Calculated properties

elementary step Ti(NH₃)F* → TiF* + NH₃* on TiN(100) with mixed N/Ti termination | harmonic transition-state theory on optB88-vdW//rev-vdW-DF2 (remark: the same calculation in rev-vdW-DF2 missed its lab check on barriers; a lower minimum than the products' lies just after the saddle) | log10 of the reverse rate coefficient in s⁻¹ per surface site at 300 °C, for unit coverages of the reacting species 10.8
elementary step AlH(CH₃)* → AlH* + CH₃* on IrAl(110) with mixed Al/Ir termination | harmonic transition-state theory on optB88-vdW//rev-vdW-DF2 (remark: the same calculation in rev-vdW-DF2 missed its lab check on barriers; the barrier may be far too high, as the path may not begin at the reactant's lowest pose; an earlier saddle may be higher) | log10 of the reverse rate coefficient in s⁻¹ per surface site at 300 °C, for unit coverages of the reacting species 6.3
the reaction SiH3F* → SiH2F* + H* on Rh(111) | harmonic transition-state theory on optB88-vdW//rev-vdW-DF2 (remark: the same calculation in rev-vdW-DF2 missed its lab check on barriers; it probably has a faster way to split; no saddle was found on the path; a reactant or product has no intact minimum; further bonds break past the saddle) | log10 of the reverse rate coefficient in s⁻¹ per surface site at 300 °C, for unit coverages of the reacting species 2.5
SiCH₂CHCH₂* dissociation to CH₂CHCH₂* + Si* on Ni-terminated δ-Ni₂Si(100) (cell axes ordered b < a < c) | harmonic transition-state theory on r²SCAN+rVV10//rev-vdW-DF2 (remark: the same calculation in rev-vdW-DF2 missed its lab check on barriers; the surface itself rearranges) | log10 of the reverse rate coefficient in s⁻¹ per surface site at 300 °C, for unit coverages of the reacting species 5.6
reaction SiClOC(CH3)(CHC(CH3)(O))* → acac* + SiCl* on Sc/Si-terminated ScSi(010) (axes c < a < b), acac: acetylacetonate | harmonic transition-state theory on rev-vdW-DF2 (remark: this method missed its lab check on barriers; the program warned about an electronic state; a bond is so stretched that an adsorbate may be little more than its pieces; the path may rise further; only an estimate, as no saddle converged; further bonds break past the saddle) | log10 of the reverse rate coefficient in s⁻¹ per surface site at 300 °C, for unit coverages of the reacting species 6.6
the reaction WOCl2* → WCl2* + O* on Si-terminated tetragonal WSi2(112) | harmonic transition-state theory on rev-vdW-DF2 (remark: this method missed its lab check on barriers; the surface itself rearranges) | log10 of the reverse rate coefficient in s⁻¹ per surface site at 300 °C, for unit coverages of the reacting species 2.4
SiHI₃* → SiHI₂* + I* on the Si-terminated NbSi₂(10-12) surface | harmonic transition-state theory on r²SCAN+rVV10//rev-vdW-DF2 (remark: the same calculation in rev-vdW-DF2 missed its lab check on barriers; the barrier may be too low, as DFT didn't follow the whole path) | log10 of the reverse rate coefficient in s⁻¹ per surface site at 300 °C, for unit coverages of the reacting species 6.8 | log10 of the probability of reaction per surface impingement from the gas at 300 °C 0.0
cyclopentadiene dehydrogenation (CpH* → (Cp)* + H*) on Al-terminated Al₃Ta(110) | harmonic transition-state theory on r²SCAN+rVV10//rev-vdW-DF2 (remark: the same calculation in rev-vdW-DF2 missed its lab check on barriers; a lower minimum than the products' lies just after the saddle) | log10 of the reverse rate coefficient in s⁻¹ per surface site at 300 °C, for unit coverages of the reacting species 7.0
reaction 2 NH2* → NH3* + NH* on Mo/N-terminated β-Mo2N(001) | harmonic transition-state theory on rev-vdW-DF2 (remark: this method missed its lab check on barriers; the program warned about an electronic state; the barrier may be too low, as DFT didn't follow the whole path) | log10 of the reverse rate coefficient in s⁻¹ per surface site at 300 °C, for unit coverages of the reacting species 6.3
H loss from adsorbed SiH₂Cl₂ to give SiHCl₂* and H* on Co/Si-terminated CoSi(100) with 20.5 atoms/nm² of predeposited Co, 1.17 nm² surface supercell | harmonic transition-state theory on r²SCAN+rVV10//rev-vdW-DF2 (remark: the same calculation in rev-vdW-DF2 missed its lab check on clean surfaces' barriers; the energy of spin polarization is rev-vdW-DF2's; an adsorbed state may be short-lived; the saddle is mainly another motion than the bond's breaking; the slab's lower magnetic state isn't used; further bonds break past the saddle) | log10 of the reverse rate coefficient in s⁻¹ per surface site at 300 °C, for unit coverages of the reacting species -11.5
surface reaction CH₃CH₂OH(ad) → CH₂CH₂OH(ad) + H(ad) on ethylbenzene-modified Ru(0001) (1.3 molecules nm⁻²), 1.59 nm² cell, PhEt: ethylbenzene | harmonic transition-state theory on RPBE//rev-vdW-DF2 | log10 of the reverse rate coefficient in s⁻¹ per surface site at 300 °C, for unit coverages of the reacting species 4.0
the reaction BH3* + F* → BH2* + HF* on Mo(110) precovered with 7.1 F per nm², 1.12 nm² cell | harmonic transition-state theory on rev-vdW-DF2 (remark: this method missed its lab check on clean surfaces' barriers; the layer rearranges into a higher form than its reference, and a lower one may exist; an adsorbed state may be short-lived) | log10 of the reverse rate coefficient in s⁻¹ per surface site at 300 °C, for unit coverages of the reacting species 10.7
reaction SiC* → C* + Si* on Si-terminated C54-TiSi2(111) | harmonic transition-state theory on rev-vdW-DF2 (remark: this method missed its lab check on barriers; the surface itself rearranges) | log10 of the reverse rate coefficient in s⁻¹ per surface site at 300 °C, for unit coverages of the reacting species 7.2
the reaction Al(CH2CHCH2)I2* → AlI2* + CH2CHCH2* on Al/Rh-terminated RhAl(110) | harmonic transition-state theory on optB88-vdW//rev-vdW-DF2 (remark: the same calculation in rev-vdW-DF2 missed its lab check on barriers; a pose with a barely broken bond is lower) | log10 of the reverse rate coefficient in s⁻¹ per surface site at 300 °C, for unit coverages of the reacting species 5.9
reaction Cu(CF3C(O)CC(CF3)O)(vtms)* → Cu(vtms)* + CF3C(O)CC(CF3)O* on Cu(111), vtms: vinyltrimethylsilane, SiC5H12 | harmonic transition-state theory on RPBE//rev-vdW-DF2 (remark: a lower minimum than the products' lies just after the saddle; no saddle was found on the path) | log10 of the reverse rate coefficient in s⁻¹ per surface site at 300 °C, for unit coverages of the reacting species 11.3
Langmuir–Hinshelwood step H₂O* + I* → HI* + OH* on the Al-terminated (110) face of γ-TiAl | harmonic transition-state theory on RPBE//rev-vdW-DF2 | log10 of the reverse rate coefficient in s⁻¹ per surface site at 300 °C, for unit coverages of the reacting species 11.0
dissociation of adsorbed BN into adsorbed B and N on Si-terminated tetragonal MoSi₂(112) | harmonic transition-state theory on optB88-vdW//rev-vdW-DF2 (remark: the same calculation in rev-vdW-DF2 missed its lab check on barriers; the surface itself rearranges; an adsorbed atom has sunk below the surface) | log10 of the reverse rate coefficient in s⁻¹ per surface site at 300 °C, for unit coverages of the reacting species 0.2
dissociation of SiCl₂N(C(CH₃)(NCH₃))(CH₃)* into Me-amd* and SiCl₂* on Ru/Si-terminated RuSi(110) (CsCl structure), Me-amd: N,N'-dimethylacetamidinate | harmonic transition-state theory on optB88-vdW//rev-vdW-DF2 (remark: the same calculation in rev-vdW-DF2 missed its lab check on barriers; a lower minimum than the products' lies just after the saddle) | log10 of the reverse rate coefficient in s⁻¹ per surface site at 300 °C, for unit coverages of the reacting species 11.1
C2* → 2 C* on the Al/Co-terminated CoAl(110) surface | harmonic transition-state theory on r²SCAN+rVV10//rev-vdW-DF2 (remark: the same calculation in rev-vdW-DF2 missed its lab check on barriers; the saddle has no imaginary mode on a rigid slab; the surface itself rearranges; the slab's lower magnetic state isn't used) | log10 of the reverse rate coefficient in s⁻¹ per surface site at 300 °C, for unit coverages of the reacting species 0.0
*RuCl₄ + *AlH₂ → *AlH₂Cl + *RuCl₃ on Al-terminated RuAl(100) | harmonic transition-state theory on optB88-vdW//rev-vdW-DF2 (remark: the same calculation in rev-vdW-DF2 missed its lab check on barriers; a bond is so stretched that an adsorbate may be little more than its pieces) | log10 of the reverse rate coefficient in s⁻¹ per surface site at 300 °C, for unit coverages of the reacting species 1.8
WOI₄(ads) → WOI₃(ads) + I(ads) on the W(110) surface | harmonic transition-state theory on RPBE//rev-vdW-DF2 (remark: a reactant or product has no intact minimum) | log10 of the reverse rate coefficient in s⁻¹ per surface site at 300 °C, for unit coverages of the reacting species 5.7
surface dissociation step SiC(ad) → C(ad) + Si(ad) on Al₃Sc(111), Al/Sc termination | harmonic transition-state theory on rev-vdW-DF2 (remark: this method missed its lab check on barriers; an adsorbed atom has sunk below the surface) | log10 of the reverse rate coefficient in s⁻¹ per surface site at 300 °C, for unit coverages of the reacting species 0.2
reaction Al(C2H5)(acac)* → Al(acac)* + C2H5* on Al-terminated θ-CuAl2(001), acac: acetylacetonate | harmonic transition-state theory on r²SCAN+rVV10//rev-vdW-DF2 (remark: the same calculation in rev-vdW-DF2 missed its lab check on barriers; the surface itself rearranges) | log10 of the reverse rate coefficient in s⁻¹ per surface site at 300 °C, for unit coverages of the reacting species 8.9
the reaction AlClI2* → AlI2* + Cl* on Al/Ni-terminated NiAl(110) | harmonic transition-state theory on r²SCAN+rVV10//rev-vdW-DF2 (remark: the same calculation in rev-vdW-DF2 missed its lab check on barriers) | log10 of the reverse rate coefficient in s⁻¹ per surface site at 300 °C, for unit coverages of the reacting species 10.2 | log10 of the probability of reaction per surface impingement from the gas at 300 °C 0.0
reaction TaH3Cp2* → TaH3(Cp)* + (Cp)* on Si-terminated TaSi2(10-12) | harmonic transition-state theory on optB88-vdW//rev-vdW-DF2 (remark: the same calculation in rev-vdW-DF2 missed its lab check on barriers; the surface itself rearranges; it probably has a faster way to split; DFT didn't follow the whole path) | log10 of the reverse rate coefficient in s⁻¹ per surface site at 300 °C, for unit coverages of the reacting species -3.4
Al(CH₃)₃I* dissociation to Al(CH₃)₂I* + CH₃* on Al₃Ti(110)-Al | harmonic transition-state theory on optB88-vdW//rev-vdW-DF2 (remark: the same calculation in rev-vdW-DF2 missed its lab check on barriers; an adsorbate has partly split; only an estimate, as no saddle converged) | log10 of the reverse rate coefficient in s⁻¹ per surface site at 300 °C, for unit coverages of the reacting species 7.1
CH₃CH₂CH(ads) → CH₃CH₂C(ads) + H(ads) on Si-terminated PtSi(011) (axes b < a < c) | harmonic transition-state theory on r²SCAN+rVV10//rev-vdW-DF2 (remark: the same calculation in rev-vdW-DF2 missed its lab check on barriers; the surface itself rearranges) | log10 of the reverse rate coefficient in s⁻¹ per surface site at 300 °C, for unit coverages of the reacting species 1.4
H* + MoF₅* → HF* + MoF₄* on Si-terminated Mo₃Si(110) | harmonic transition-state theory on RPBE//rev-vdW-DF2 (remark: a bond is so stretched that an adsorbate may be little more than its pieces; a lower path, on which other bonds change too, may exist; a lower minimum than the products' lies just after the saddle) | log10 of the reverse rate coefficient in s⁻¹ per surface site at 300 °C, for unit coverages of the reacting species 2.1
cleavage of adsorbed SiCl₃OCH(CH₂N(CH₃)₂)(CH₃) into surface-bound 1-dimethylamino-2-propoxide and SiCl₃ on the silicon-terminated (111) face of NiSi₂, dmap: 1-dimethylamino-2-propoxide | harmonic transition-state theory on RPBE//rev-vdW-DF2 (remark: a lower path, on which other bonds change too, may exist; only an estimate, as no saddle converged) | log10 of the reverse rate coefficient in s⁻¹ per surface site at 300 °C, for unit coverages of the reacting species -10.2 | log10 of the probability of reaction per surface impingement from the gas at 300 °C -27.5
the reaction CH2CC(C)CHCHC* → CH2CCCHCHC* + C* on Ni/Si-terminated NiSi(111) | harmonic transition-state theory on r²SCAN+rVV10//rev-vdW-DF2 (remark: the same calculation in rev-vdW-DF2 missed its lab check on barriers; the surface itself rearranges) | log10 of the reverse rate coefficient in s⁻¹ per surface site at 300 °C, for unit coverages of the reacting species -0.8